PBEsol run on Sr3RhC3P2N in Pm, no. 6 (remark: without LO-TO splitting) finished: highest phonon wavenumber at q = 0 (without LO–TO splitting) = 1780 cm-1
PET-OMat-S (machine-learned potential) run on Nb2VSi2 in P4/mbm (remark: without LO-TO splitting) finished: highest phonon wavenumber at q = 0 (without LO–TO splitting) = 478 cm-1
MACE-MPA-0 (machine-learned potential) run on lithium magnesium platinum arsenide (LiMgPtAs) in F-43m, no. 216 (remark: without LO-TO splitting) finished: highest phonon wavenumber at q = 0 (without LO–TO splitting) = 292 cm-1
r²SCAN+D3(BJ) run on C6H14O5 in C2, at 6 GPa (remark: without LO-TO splitting) finished: highest phonon wavenumber at q = 0 (without LO–TO splitting) = 3291 cm-1
PET-OMat-S+D3(BJ) (machine-learned potential) run on C8H6Se2 in P2_1/c, no. 14, at 6 GPa (remark: without LO-TO splitting) finished: highest phonon wavenumber at q = 0 (without LO–TO splitting) = 3217 cm-1
MACE-MPA-0 (machine-learned potential) run on zirconium tantalum carbide (Zr2Ta2C3) in C2/m, no. 12 (remark: without LO-TO splitting) finished: highest phonon wavenumber at q = 0 (without LO–TO splitting) = 652 cm-1
r²SCAN run on osmium iridium cobalt silicide (Os4IrCoSi2) in P-4m2, no. 115 (remark: without LO-TO splitting) finished: highest phonon wavenumber at q = 0 (without LO–TO splitting) = 274 cm-1
MACE-MPA-0 (machine-learned potential) run on NiGe3S2Te2 in R-3m, no. 166 (remark: without LO-TO splitting) finished: highest phonon wavenumber at q = 0 (without LO–TO splitting) = 215 cm-1
r²SCAN run on Fe-Cu-Ga compound FeCu2Ga3 in P4/mmm, no. 123 (remark: without LO-TO splitting) finished: highest phonon wavenumber at q = 0 (without LO–TO splitting) = 246 cm-1
SevenNet-l3i5 (machine-learned potential) run on Ni2AgAl5 in Imm2 (remark: without LO-TO splitting) finished: highest phonon wavenumber at q = 0 (without LO–TO splitting) = 366 cm-1
rVV10 run on Fe-Rh-Zn-Cd compound FeRh4ZnCd2 in P4/mmm, no. 123 (remark: not the ground state; without LO-TO splitting) finished: highest phonon wavenumber at q = 0 (without LO–TO splitting) = 226 cm-1
PBEsol run on Sn4S3Te in Amm2, no. 38 (remark: without LO-TO splitting) finished: highest phonon wavenumber at q = 0 (without LO–TO splitting) = 204 cm-1